{"compound": "Co4Hf3Si4", "space_group": "Immm", "system": "no spin", "method": "r2SCAN", "ρ [g/cm³]": 9.78, "cohesion energy [eV per atom]": 5.88, "total density of states (TDOS) at E_F [per eV per atom]": 0.696}
{"compound": "TaCsB2O6", "space_group": "Pmn2_1", "method": "HSE06", "net spin moment [μ_B/atom]": 0.00}
{"compound": "AlNi5Fe2", "space_group": "P4/mmm", "method": "r2SCAN", "maximum magnetic moment on an individual atom [Bohr magnetons]": 3.04, "saturation magnetic polarisation J_s [T]": 1.07, "modulus of the electron spin polarization P(E_F) [%]": 53, "magnetic energy difference ΔE = E_other − E_FM (lowest-energy other order) [meV per magnetic atom]": 18}
{"compound": "ZnZr2C", "space_group": "P6_3/mmc", "method": "r2SCAN", "ρ [g/cm³]": 6.32, "energy relative to competing phases [meV per atom]": 118, "cohesion energy [eV per atom]": 5.70, "total density of states (TDOS) at E_F [per eV per atom]": 0.70}